Crystal & Symmetry & System & Functional & Remark & Result \\
\hline
T-phase (P42/nmc) ZrO2 (001) film with 6 layers of metal ions and vacuum on both sides & - & indexed on a 3.6 × 3.6 × 5.2 Å cell, 2×1 cell, bare & r2SCAN on r2SCAN+rVV10 geometries & not checked against measurements; it may have no barrier to the lower form; only metastable & surface energy (mean of both faces) 1.38 J/m²; energy relative to the bulk monoclinic (P21/c) phase 451.6 meV per cation; magnitude of the difference between its faces' vacuum levels 0.00 eV \\
clean MgO(100) & - & O atom (bonded to C, and to 4 Mg of the surface) of intact adsorbed Mo(CO)6, coverage 0.71 per nm² & HSE06 ΔSCF on r2SCAN+rVV10 geometries & not checked against measurements; a bond of the surface opens & core-level O 1s binding-energy shift (relative to O bonded to C in gaseous hexacarbonylmolybdenum) -3.82 eV \\
amorphous Ga-Zn-O with Ga:Zn = 5:1 & - & O atom (bonded to 3 Ga at 1.87 to 2.06 Å), defect-free, quenched sample 3 & DFT-r2SCAN & such values missed their lab check; a learned potential made the glass & quadrupole coupling C_Q of ¹⁷O 4.99 MHz; field-gradient asymmetry η 0.10 \\
initially clean bixbyite Y2O3(111) with 4.6 O atoms per nm² each replaced by 2 Br & - & 1.94 nm² cell & r2SCAN+rVV10 & a rebuilt layer, which a real surface needn't reach; from a provisional projection & mean Br-Y ICOHP (added Br bonded to 3 Y) -2.32 eV; mean Br-Y bond order ICOBI (added Br bonded to 3 Y) 0.37 \\
amorphous InGaZnO4 (cooled at 270 K/ps) & - & O atom (bonded to 1 Ga and 2 Zn; 3.95 Å from the defect) at interstitial H (charge +1; as a hydroxyl; nearest metals Zn at 2.3 Å, Zn at 2.5 Å, Ga at 2.7 Å, Ga at 3.0 Å and In at 3.0 Å) & HSE06 on r2SCAN geometries & such values missed their lab check; a learned potential made the glass & quadrupole coupling C_Q of ¹⁷O 4.01 MHz \\
a-SiO2 with 4.1 F atoms/nm² & - & etch step (*O)3SiF + CF4(g) → (*O)2SiF2 + *OCF3 (CF4 breaking the Si-O back bond), at the Si that starts bonded to F at 1.56, O at 1.61, O at 1.62 and O at 1.64 Å, whose 1.64 Å bond breaks, 1.45 nm² cell & r2SCAN+rVV10 & one edge is a state of the slab's back; one patch of a glass that a learned potential made; one site of one small amorphous model; the surface is metastable, as it has a lower form & highest occupied level of the slab (before the step, relative to vacuum) -8.84 eV; lowest unoccupied level of the slab (before the step, relative to vacuum) -2.35 eV \\
baddeleyite-type HfO2 & - & Au_Hf, charge -3, Au relaxed off the site, like an interstitial beside a vacancy, no free-carrier scattering, averaged over directions & PBEsol (partly with r2SCAN force constants) + T-matrix and Boltzmann transport & the same calculation in r2SCAN missed its lab check on dopants that give free carriers; the defect's scattering is probably a little low; the host's anharmonic force constants fit less well than usual & threshold defect concentration (lowering the lattice thermal conductivity at 300 K by 10%) 1.1e+19 cm⁻³; threshold defect concentration (lowering the lattice thermal conductivity at 300 K by 50%) 1.8e+20 cm⁻³ \\
La2Si2O7 in non-crystalline form & - & reaction Si-O + H2 → Si-H + H-O of one molecule with one Si-O bond, at one 1.59 Å bond picked for a low transition state, with the attacked Si bonded to 4 O, and the leaving O to 1 Si and 2 La at angles of 94° and 114° to the bond & r2SCAN+rVV10 & barely checked against measurements; a learned potential made the glass; other bonds change too; probably about 0.2 eV too low, to judge by coupled cluster on molecules; the search is unsure in glasses with a metal; the attacked bond doesn't fully break & transition-state energy (relative to the free gas and the empty glass) 1.20 eV; activation barrier (from the molecule's lowest state beside the bond) 1.30 eV \\
diffusion of Al along the coincidence interface between Ir(111) and N-terminated TiN(111) & - & matched at 16:13 surface cells, rotated by 13.9°, TiN strained by 0.8% and 0.8% & RPBE & the same calculation in r2SCAN missed its lab check; an idealized interface & segregation energy from its most stable site in bulk Ir (negative if bound) -0.77 eV \\
Ga/F co-doped BaZrO3 perovskite (1 Ga replacing Zr and 1 F replacing O per 8 f.u.) & - & lowest arrangement found, stress-free, space group P4 & HSE06 on r2SCAN+rVV10 geometries & not checked against measurements & theoretical band gap 4.71 eV \\
Zn2SnO4 (P4122) with Ga at 1.5×10²¹ cm⁻³ on 6.25% of Zn sites & - & periodic array of neutral dopants, site beside 6 O, at the undoped r2SCAN lattice, site symmetry 2, no spin-orbit coupling & DFT-r2SCAN & not checked against measurements; another form is close in energy, and other methods may prefer it & shift on doping of the lowest level into which the valence band edge splits -0.384 eV; spectral weight of the lowest level into which the valence band edge splits 14 %; shift on doping of the second-lowest level into which the valence band edge splits -0.054 eV; spectral weight of the second-lowest level into which the valence band edge splits 46 %; shift on doping of the third-lowest level into which the valence band edge splits 0.023 eV; spectral weight of the third-lowest level into which the valence band edge splits 30 % \\
alpha-Al2O3 & R-3c & Ga on Al's site next to Y on Al's site, charge 0, atom: Y with 6 O at 2.07 to 2.28 Å, part of the defect & PBEsol ΔSCF on r2SCAN geometries & such values missed their lab check, which had only other elements & core-level Y 3d binding-energy shift (relative to Y on Al's site at charge 0) -0.01 eV \\
B substituting for Si at the Σ3 (112)[1-10] symmetric tilt grain boundary in diamond-cubic Si & - & substituting for Si 3.4 Å from the boundary plane, charge -1, one solute atom per 1.45 nm² & DFT-r2SCAN & not checked against measurements; no finite-size charge correction; its zero is rough, as the thin grains aren't like the bulk & segregation energy from a substitutional site in bulk Si (negative if bound) -0.03 eV \\
reaction AlCpCl* → Al(Cp)* + Cl* on Al/Cu-terminated η2-CuAl(001) (axes b < c < a) & - & - & rev-vdW-DF2 & this method missed its lab check & activation barrier from the adsorbed reactant 0.25 eV \\
clean RuO2(110) surface & - & ordered monolayer of the amine C4H11N (R-NH2 → RNH2*, R = butyl), 3.4 molecules per nm², 2 per cell & rev-vdW-DF2 & this kind of calculation missed its lab check; r2SCAN+rVV10's magnetism here may be an artefact; such changes were mostly too negative; without spin, though the layer may be magnetic & change in work function on coating -1.99 eV \\
4H-CSi & P6_3mc & (P_C–C_i) defect complex, on the quasi-cubic site of C, net spin 0 μB at charge +3 and 1 μB at charge +2, in a metastable form at charge +3 & DFT-HSE06 & it has rearranged away from the named sites; the pair isn't bound at some charges; the carrier changes its orbital on the way; one vibration describes it poorly; such barriers missed their lab check, and real ones can be far lower & Marcus capture barrier (electron capture at charge +3) 1.40 eV; classical capture barrier from the configuration-coordinate curves (hole capture at charge +2) 0.10 eV; Marcus capture barrier (hole capture at charge +2) 0.05 eV \\
pristine Ru(0001) slab & - & band of the Mo-Cl stretch of Cl bonded to Mo and Ru (one mode per cell) at the reacting site before the step MoCl3* → MoCl2* + Cl* (earlier: MoCl5 dissociates at its bond to Cl, then the fragment gives Cl to the face), 1.0 nm² cell & rev-vdW-DF2 & other bonds also changed, which the equation doesn't show & mean length of the stretching bonds 2.351 Å \\
the aqueous cleavage of the W-O bond of WO2(OH)-OWO2OH (a cluster model of WO3) by F⁻ & - & 3 further explicit waters, etchant at 1 mol/L, a path on which the metal first binds the new group & ωB97M-V/SMD//B3LYP-D4 & this method missed its lab check; includes the metal's uptake of water; the metal may hold too few waters; forms with a further bridge, which can be much lower, were left out & Gibbs energy of the reactant complex relative to the separated reactants (25 °C) -46.4 kJ/mol; Gibbs energy of the first transition state relative to the separated reactants (W-F forms, 25 °C) -37.4 kJ/mol; Gibbs energy of the intermediate relative to the separated reactants (with the bond whole and a new group other than water on the metal, 25 °C) -75.3 kJ/mol; Gibbs energy of the product complex relative to the separated reactants (25 °C) -49.2 kJ/mol \\
amorphous Ga-Zn oxide (Ga:Zn = 1:1) & - & O atom (bonded to 2 Ga and 2 Zn; 3.41 Å from the defect) at an O vacancy holding one H (charge -1; as H on metal; the missing O was bonded to 2 Ga and 1 Zn; nearest metals Ga at 1.2 Å, Ga at 1.7 Å, Zn at 2.7 Å, Ga at 3.5 Å and Zn at 3.6 Å) & DFT-r2SCAN & not checked against measurements; a learned potential made the glass; metals trap two of the electrons; without the cell's charged background, about 0.2 eV higher per unit of positive charge; with the core hole its sign may differ & initial-state O 1s binding-energy shift (relative to its element's mean in the defect-free film) 0.36 eV; initial-state O 1s binding-energy shift (relative to the same atom without the defect) 0.00 eV \\
W atom inserted into amorphous Ta3N5 & - & charge +3, Fermi level at mid-gap, mean over cells' lowest sites & HSE06 on r2SCAN geometries & not checked against measurements; a learned potential made the glass; charge or spin leaves the guest in some cells; the glass settled further in some cells; an electronic state is unsure & solution energy (against a free W atom) -10.92 eV \\
(0001) face of beta-Si3N4 bearing 6.0 NH2 and 6.0 NH species per square nanometre & - & O atom (in C4FeO4; bonded to C; one of 4 alike) of the adsorbed product of the step Fe(CO)5 → Fe(CO)4* + CO, coverage 0.67 per nm² & r2SCAN on r2SCAN+rVV10 geometries & the product may have lower forms; less sure, as electrons probably drifted into a level that the hole pulls down & Bader charge of O (with the core hole, counting its charge) -0.71 e; adsorbate's gain of Bader electrons with the core hole (which overstates the charge transfer) 0.17 \\
bixbyite In2O3 & Ia-3 & La on In's site, C2-symmetric In site, charge +2, no free-carrier scattering & HSE06 (partly with r2SCAN force constants) + T-matrix and Boltzmann transport & the same calculation in r2SCAN missed its lab check on dopants that give free carriers; the defect's scattering is probably a little low; rough, as it's largely extrapolated to long waves & lattice thermal conductivity at 300 K (1e21 defects/cm³) 4.16 W/(m K) \\
cyclo[CH(SiH3)CHCHCHCH]* → (Cp)* + SiH3* step on an Si-terminated ZrSi2(021) slab in the c < a < b setting & - & - & optB88-vdW//rev-vdW-DF2 & not checked against measurements & reaction energy (each species adsorbed separately) -0.73 eV \\
the reaction SiH4* → SiH3* + H* on Si-terminated tetragonal WSi2(112) precovered with 16.9 F per nm² & - & 1.24 nm² cell & r2SCAN+rVV10//rev-vdW-DF2 & the same calculation in rev-vdW-DF2 missed its lab check on clean surfaces' barriers; the layer has a lower arrangement that the search missed; the surface itself rearranges; the layer rearranges into a higher form than its reference, and a lower one may exist; may include a further rebuilding of the surface & energy of the transition state relative to the gas-phase reactant 1.52 eV; energy of the transition state less that on the clean surface, both relative to the gas 1.37 eV \\